Calculations on the Langmuir–Hinshelwood step CH3OH* + Cl* → CH3O* + HCl* on the (110) surface of Mo precovered with 5.3 Cl per nm² (1.12 nm² cell) with r²SCAN+rVV10//rev-vdW-DF2 (remark: the same calculation in rev-vdW-DF2 missed its lab check on clean surfaces' barriers; an adsorbed state may be short-lived; the layer rearranges into a higher form than its reference, and a lower one may exist) yield an activation energy of the reverse reaction from the separately adsorbed products of 0.32 eV.